r²SCAN predicts that trigonal Th2CF2 (P-3m1) has a mass density of 9.97 g/cm^3, an E_hull (compound itself excluded from the hull) of -33 meV atom⁻¹, an atomisation energy per atom of 6.70 eV/atom and a D(EF) of 0.28 per eV per atom.
r2SCAN, quasi-harmonic to first order predicts that tetragonal NiNb4Ge (I422) has a mean linear thermal expansion coefficient at room temperature from r2SCAN of 6.8 ×10⁻⁶ K⁻¹, a r²SCAN mean coefficient of linear thermal expansion (CLTE) between 300 and 1000 K of 7.2 ×10⁻⁶ K⁻¹, an average Grüneisen parameter at room temperature (r2SCAN) of 1.64 and an αV BT (300 K, r²SCAN) of 3.96 MPa/K.
HSE gives hexagonal In3O6B (P63/m) an E_form of -1.79 eV/atom.
r²SCAN predicts that Mg2Ni9Ga6Al2 (R-3m) has a net magnetic moment μ of 0.00 μB per atom.